Computed values

In the lab, YAlO3 (orthorhombic, Pnma) shows a thermal conductivity of 11 W/(m K) and a thermal conductivity of 11 W/(m K) (single crystal, 300 K, undoped).
Task: estimate the r²SCAN result for yttrium orthoaluminate [R32, no. 155].
Answer: minimum optical phonon frequency ω_min at the Γ point (imaginary modes negative) 124.5 cm⁻¹, orientation-averaged phonon thermal conductivity at room temperature 3.282 W/(m K), phonon thermal conductivity perpendicular to the c-axis at room temperature 3.493 W/(m K), κL along the c axis at room temperature 2.860 W/(m K) and isotropic average of the lattice thermal conductivity tensor at room temperature in the absence of isotopic disorder 3.282 W/(m K)

Task: estimate the HSE06 result for MgCaRb2F6 [Fm-3m, no. 225] (under an applied pressure of 3 GPa).
Answer: computed VBM–CBM gap 9.4 eV